Within SCAN, hcp Dy [P63/mmc] (remark: 4f moments left out) is found to have a spin moment of dysprosium of 0.11 Bohr magnetons. As measured, Dy (P63/mmc) has an ordered moment of 9.5 μB (hexagonal, for Dy, neutron diffraction).